Calculated properties

Ag2ReCl6 [R-3], transition: Néel by PBE linear response -> Weiss temperature from linear-response exchange parameters -202 K
zincblende MnO, transition: Néel by r2SCAN linear response -> Weiss temperature from linear-response exchange parameters -1356 K, magnon bandwidth from linear-response theory 78 meV, spin-wave velocity (linear response) 26.7 km s⁻¹; vs observed: MnO (fcc, Fm-3m): Curie-Weiss temperature -610 K
NiTiN2 [I41/amd] by r2SCAN linear response -> Weiss temperature from linear-response exchange parameters -639 K
zinc nickel cobalt selenide (Zn$_{3}$Ni$_{3}$Co$_{2}$Se$_{8}$) [P$\bar{4}$], transition: Curie by r2SCAN linear response -> Weiss temperature from linear-response exchange parameters -330 K, magnon bandwidth from linear-response theory 178 meV
sodium copper iron oxide (Na$_{3}$CuFeO$_{4}$) [C222$_{1}$], transition: Curie by r2SCAN linear response -> Weiss temperature from linear-response exchange parameters -27 K, magnon bandwidth from linear-response theory 337 meV, spin-wave stiffness D from linear response 228 meV Å²
Ac2NiCoO6 [R-3], transition: Curie by r2SCAN linear response -> Weiss temperature from linear-response exchange parameters 492 K, magnon bandwidth from linear-response theory 495 meV
vanadium rhenium chloride (VReCl$_{6}$) [R3], transition: Néel by r2SCAN linear response -> Weiss temperature from linear-response exchange parameters -532 K, magnon bandwidth from linear-response theory 106 meV, spin-wave velocity (linear response) 37.7 km s⁻¹
rubidium manganese sulfide (Rb$_{2}$Mn$_{3}$S$_{4}$) [P1], transition: Curie by r2SCAN linear response -> Weiss temperature from linear-response exchange parameters -1765 K
chromium oxide (CrO) [P4$_{2}$/m], transition: Curie by r2SCAN linear response -> Weiss temperature from linear-response exchange parameters -877 K
strontium iron rhodium oxide (Sr$_{2}$FeRhO$_{6}$) [P4/mmm], transition: Curie by r2SCAN linear response -> Weiss temperature from linear-response exchange parameters 891 K, magnon bandwidth from linear-response theory 151 meV
barium iron oxide (BaFe$_{2}$O$_{4}$) [Ama2], transition: Néel by r2SCAN linear response -> Weiss temperature from linear-response exchange parameters -1489 K, magnon bandwidth from linear-response theory 183 meV, spin-wave velocity (linear response) 55.9 km s⁻¹
nickel manganese iron oxide (NiMn$_{2}$FeO$_{6}$) [P1], transition: Curie by r2SCAN linear response -> Weiss temperature from linear-response exchange parameters -593 K, magnon bandwidth from linear-response theory 138 meV
barium ruthenium oxide (Ba$_{2}$Ru$_{2}$O$_{7}$) [C2], transition: Néel by r2SCAN linear response -> Weiss temperature from linear-response exchange parameters -615 K, magnon bandwidth from linear-response theory 140 meV, spin-wave velocity (linear response) 48.7 km s⁻¹
potassium manganese chromium telluride (KMnCrTe$_{2}$) [P4$_{2}$/mmc], transition: Néel by r2SCAN linear response -> Weiss temperature from linear-response exchange parameters -1885 K, magnon bandwidth from linear-response theory 136 meV, spin-wave velocity (linear response) 44.0 km s⁻¹
Mn2RhPt [Fm-3m], transition: Curie by PBE linear response -> Weiss temperature from linear-response exchange parameters -97 K
VTcCl$_{4}$F$_{2}$ [C2/m], transition: Curie by r2SCAN linear response -> Weiss temperature from linear-response exchange parameters -579 K, magnon bandwidth from linear-response theory 129 meV
RbRuBr6 [R-3m], transition: Néel by r2SCAN linear response -> Weiss temperature from linear-response exchange parameters -116 K, magnon bandwidth from linear-response theory 21 meV, spin-wave velocity (linear response) 9.8 km s⁻¹
nickel technetium oxide (NiTcO$_{3}$) [R3c], transition: Néel by r2SCAN linear response -> Weiss temperature from linear-response exchange parameters -521 K, spin-wave velocity (linear response) 34.2 km s⁻¹